TASK on r²SCAN geometries gives α-phase Ga2O3 (space group R-3c) with 6.25% of the Ga atoms replaced by In (2.6×10²¹ cm⁻³) (periodic array of neutral dopants, at the undoped r2SCAN lattice, no spin-orbit coupling) (remark: not checked against measurements) a computed band gap of the undoped host of 4.581 eV and a computed gap between the doped cell's filled and empty bands (at the sampled k-points) of 4.565 eV.
r²SCAN+rVV10 gives the etch step (*NH)2(*O)SiF + HF(g) + NH3(g) → (*NH)2SiF2 + *OH + NH3(g) (HF breaking the Si-O back bond, with NH3 as the proton's relay) on amorphous Si2N2O with NH2, OH and NH surface densities of 1.7, 3.4 and 3.4 nm⁻², respectively (at the Si that starts bonded to F at 1.59, O at 1.64, N at 1.69 and N at 1.71 Å, whose 1.64 Å bond breaks, 1.18 nm² cell) (remark: its edge-sharing tetrahedra may be unusually reactive; one patch of a glass that a learned potential made; one site of one small amorphous model; the surface is metastable, as it has a lower form) a zero-point correction to the reaction energy (from the separated reactants to the separated products) of 0.09 eV.
LAK ΔSCF on r²SCAN geometries predicts that a Ti atom (bonded to 1 C at 2.12 Å, 4 Al at 2.80 to 3.05 Å and 4 Ti at 2.90 to 2.93 Å; 2.1 Å from the defect's centre; 4.1 Å into the electrode from the electrode's outer plane) at a C vacancy (2.0 Å into the electrode from the electrode's outer plane) in a stack of amorphous HfO2 between Ti3AlC(001) electrodes (remark: atoms' shifts narrowly missed their lab check; one small model of the interface; the stack's own moments are left out) has a core-level Ti 2p binding-energy shift (relative to the same atom without the defect) of -0.27 eV.
ωB97X-D3(BJ) predicts that the transition state of the gas-phase protolysis Ir(EtCp)(CO)2 + CH3OH → Ir(CH3O)(CO)2 + EtCpH (singlet path; EtCpH: 1-ethylcyclopentadiene) has a Ir-C distance (breaking bond) of 2.36 Å, a Ir-C Mayer bond order (breaking bond) of 0.72, a H-O distance (breaking bond) of 1.35 Å, a H-O Mayer bond order (breaking bond) of 0.29, a Ir-O distance (forming bond) of 2.04 Å and a Ir-O Mayer bond order (forming bond) of 0.49.
r²SCAN+rVV10//rev-vdW-DF2 gives SiC(CH3)(NCH3)2 on the Ni/Si-terminated NiSi(010) surface (b < a < c setting) (remark: the same calculation in rev-vdW-DF2 missed its lab check; the surface itself rearranges; a pose that displaces a surface atom is lower) a formation energy (against CH4(g), NH3(g), SiH4(g) and H2(g)) of 3.08 eV.
HSE06 on r²SCAN geometries gives an O atom (bonded to 3 Ga; 3.14 Å from the defect) at interstitial H (charge -1; as a hydroxyl; nearest metals Ga at 2.3 Å, Zn at 2.4 Å, Ga at 2.5 Å, Ga at 2.5 Å and Zn at 2.7 Å) in amorphous Ga-Zn oxide (Ga:Zn = 2:1) (remark: such values missed their lab check; a learned potential made the glass; metals trap two of the electrons; includes a lasting rearrangement of the glass) a quadrupole coupling C_Q of ¹⁷O of 5.63 MHz.
rev-vdW-DF2 predicts that the band of the antisymmetric B-H stretch of BH2 bonded to two Ge (one mode per cell) at the reacting site after the step BH3(g) → BH2* + H* (at the two atoms of one dimer (bare Ge and bare Ge)) on bare Ge(001)-2×1 (2.6 nm² cell) (remark: not checked against measurements; other bonds also changed, which the equation doesn't show; the product may have lower forms) has an infrared intensity (per cell, field normal to the surface) of 0.0 km/mol.
HSE06 gives Mn on the Ga site paired with a H interstitial defect in wurtzite GaN [P6_3mc] (charge +1, spin 2, about Cs symmetry, nucleus: Ga with 4 N at 1.94 to 2.02 Å, 4.45 Å from the atom with the most spin) a quadrupole coupling eQVzz/h of ⁶⁹Ga of 18.5 MHz, a field-gradient asymmetry η of 0.04, a net spin on the atom (in its Voronoi cell) of 0.014 electrons, a net s spin on the atom (in its PAW sphere) of 0.004 electrons, a net p spin on the atom (in its PAW sphere) of 0.010 electrons and a net d spin on the atom (in its PAW sphere) of 0.001 electrons.